Simulation summary

amino-functionalized (001) facet of monoclinic-phase HfO2, carrying 3.8 NH2 bridges and 3.8 OH bridges per nm², S atom (bonded to 2 H, and to Hf of the surface; donating an H bond to O) of intact adsorbed H2S, coverage = 0.95/nm2 | PBEsol ΔSCF on r²SCAN+rVV10 geometries (remark: not checked against measurements; the surface is metastable, as it has a lower form) | sulfur 2p3/2 core-electron binding energy shift (ΔCEBE) from S bonded to 2 H in gaseous H2S: -1.83 eV
bare, unpassivated (10-10) GaN, S atom (in F3S; bonded to 3 F, and to N of the surface) of reacted SF6 (split into F3S (on N), F (on N) and 2 × F (on Ga)), coverage = 1.01/nm2 | HSE06 ΔSCF on r²SCAN+rVV10 geometries (remark: not checked against measurements; other products may be lower; less sure, as electrons probably drifted into a level that the hole pulls down) | sulfur 2p3/2 core-electron binding energy shift (ΔCEBE) from S bonded to 6 F in gaseous SF6: -6.75 eV